compound, case, functional, remark, result
"silanol-terminated SiO2 (α-cristobalite, (101) face) with 4.9 single ≡Si–OH sites per nm²", "C atom (in C6H15HfN2; bonded to 3 H and N; one of 2 alike) of the adsorbed product of the step O-Hf(NEtMe)3* → O-Hf(NEtMe)(NMeCHMe)* + HNEtMe (earlier: Hf(NEtMe)4 binds at O-H and loses NEtMe as HNEtMe), coverage 0.61 per nm²", r2SCAN ΔSCF on r2SCAN+rVV10 geometries, "its lab check passed, but had no case like this; the product may have lower forms", "C 1s core-level binding energy (CLBE, from the surface's pre-adsorption vacuum level, aligned to one measured peak) 290.50 eV"
clean Ru(0001) surface, "C atom (bonded to H and 2 N, and to Ru of the surface; one of 2 alike) of intact adsorbed 1,2,4-triazole, coverage 0.99 per nm²", r2SCAN ΔSCF on r2SCAN+rVV10 geometries, "its lab check passed, but had no case like this", BE(C 1s) relative to the Fermi edge with single-line experimental calibration 285.77 eV